orthorhombic C2GeSi3 in Cmc21 | DFT (PBEsol) | volume: 13 Å³/atom